DFT results

compound; space group; method; remark; result; experiment
AlLuSc2O6; R-3; DFT-r2SCAN; -; "D_calc 5.609 g cm⁻³; average distance from each atom to its closest neighbor 1.985 Å; cell parameter a 5.416 Å; c-axis lattice parameter 13.56 Å; avg. NN distance at the Sc site (3 neighbors) 2.058 Å"; -
NiAuCu2; R3m; DFT-r2SCAN; -; "D_calc 12.18 g cm⁻³; average distance from each atom to its closest neighbor 2.530 Å; cell parameter a 2.689 Å; c-axis lattice parameter 25.02 Å; avg. NN distance at the Cu site (12 neighbors) 2.618 Å"; -
AlYMgSi2; P3m1; DFT-r2SCAN; -; "D_calc 3.063 g cm⁻³; average distance from each atom to its closest neighbor 2.656 Å; cell parameter a 4.236 Å; c-axis lattice parameter 6.852 Å; avg. NN distance at the Si site (7 neighbors) 2.758 Å"; -
Ga2SrBa2AsP3; Cm; DFT-r2SCAN; -; "D_calc 4.603 g cm⁻³; average distance from each atom to its closest neighbor 2.664 Å; cell parameter a 16.03 Å; unit cell dimension b 4.132 Å; c-axis lattice parameter 7.798 Å; β (conventional cell) 110.7 deg"; -
BeMg2BN3; P63/mmc; DFT-r2SCAN; -; "D_calc 2.435 g cm⁻³; average distance from each atom to its closest neighbor 1.677 Å; cell parameter a 3.228 Å; c-axis lattice parameter 16.70 Å; avg. NN distance at the Be site (3 neighbors) 1.863 Å"; -
In2Mg6N; Fm-3m; DFT-r2SCAN; -; "D_calc 3.751 g cm⁻³; average distance from each atom to its closest neighbor 2.370 Å; cell parameter a 8.836 Å; avg. NN distance at the In site (12 neighbors) 3.124 Å"; -
Hf4O; Pm-3m; DFT-r2SCAN; -; "D_calc 13.37 g cm⁻³; average distance from each atom to its closest neighbor 2.432 Å; cell parameter a 4.492 Å; mean first-shell distance ⟨R⟩ for the Hf site 2.866 Å"; -
Al4TiY; F-43m; DFT-r2SCAN; -; "D_calc 3.752 g cm⁻³; average distance from each atom to its closest neighbor 2.823 Å; cell parameter a 7.567 Å; avg. NN distance at the Ti site (16 neighbors) 3.171 Å"; -
SnSr2BaC; P4/mmm; DFT-r2SCAN; -; "D_calc 4.626 g cm⁻³; average distance from each atom to its closest neighbor 2.896 Å; cell parameter a 5.573 Å; c-axis lattice parameter 5.123 Å; avg. NN distance at the C site (6 neighbors) 2.712 Å"; -
WV6Si; Pm-3; DFT-r2SCAN; -; "D_calc 7.978 g cm⁻³; average distance from each atom to its closest neighbor 2.440 Å; cell parameter a 4.758 Å; avg. NN distance at the Si site (12 neighbors) 2.657 Å"; -
BaB2ZrS3O3; P1; DFT-r2SCAN; -; "D_calc 3.669 g cm⁻³; average distance from each atom to its closest neighbor 1.724 Å; cell parameter a 5.553 Å; unit cell dimension b 5.627 Å; c-axis lattice parameter 7.183 Å; avg. NN distance at the Ba site (6 neighbors) 3.044 Å"; -
Fe2PbO4; Fd-3m; DFT-r2SCAN; not the ground state; "D_calc 6.978 g cm⁻³; average distance from each atom to its closest neighbor 2.104 Å; cell parameter a 9.000 Å; avg. NN distance at the Fe site (6 neighbors) 2.074 Å"; -
Te4AsP3Se2; Cm; r2SCAN+D3(BJ); -; "D_calc 5.465 g cm⁻³; average distance from each atom to its closest neighbor 2.551 Å; cell parameter a 19.80 Å; unit cell dimension b 3.844 Å; c-axis lattice parameter 6.731 Å; β (conventional cell) 97.31 deg"; -
Sn2GaInPd2; P-4m2; DFT-r2SCAN; -; "D_calc 8.333 g cm⁻³; average distance from each atom to its closest neighbor 2.725 Å; mean In–neighbor distance (4 nearest neighbors) 2.783 Å; mean Ga–neighbor distance (4 nearest neighbors) 2.696 Å"; -
AlGaIn2AsP3; Cm; DFT-HSE06; -; "D_calc 4.355 g cm⁻³; average distance from each atom to its closest neighbor 2.427 Å; cell parameter a 13.44 Å; unit cell dimension b 4.051 Å; c-axis lattice parameter 7.026 Å; β (conventional cell) 99.79 deg"; -
ZnGeAs2; R3m; DFT-r2SCAN; -; "D_calc 5.250 g cm⁻³; average distance from each atom to its closest neighbor 2.421 Å; cell parameter a 4.019 Å; c-axis lattice parameter 19.52 Å; avg. NN distance at the Ge site (4 neighbors) 2.498 Å"; ZnGeAs2 (chalcopyrite, I-42d): density = 5.32 g/cm³